First-principles data

We ran PBEsol on a (001) slab of Pt₈Ni (I4/mmm) (thickness t = 7.7 Å) and found that its net magnetization is 0.20 Bohr magnetons per atom.
We ran r2SCAN on a (10-11) slab of V₃Cr₂Al₂ (R-3m) (thickness t = 14.3 Å) (remark: doubtful) and found that its net magnetization is 0.35 Bohr magnetons per atom.
When a (010) slab of Rb₂TiF₅ (Immm) (thickness t = 6.3 Å) is calculated with PBEsol, the net magnetization is 0.12 Bohr magnetons per atom.
We ran vdW-DF-cx on K2IrCl2Br4 (C2/m) and found that its net magnetization is 0.00 Bohr magnetons per atom.
We ran PBEsol on MgZnPbMnO₆ (R3) and found that its net magnetization is 0.30 Bohr magnetons per atom.
We ran MS0 on Ni₂MnGa (I4/mmm) and found that its net magnetization is 1.12 Bohr magnetons per atom. In the lab, Ni2MnGa (Fm-3m) shows a saturation moment per atom of 1.05 μB.
When a (10-10) slab of VGaO₃ (P6₃/mmc) (thickness t = 10.9 Å) is calculated with PBEsol (remark: doubtful: this method may have relaxed the cell to another structure than the given one), the net magnetization is 0.33 Bohr magnetons per atom.
When a (001) slab of FePt₂ (I4/mmm) (thickness t = 11.3 Å) is calculated with MS-B86bl, the net magnetization is 1.30 Bohr magnetons per atom.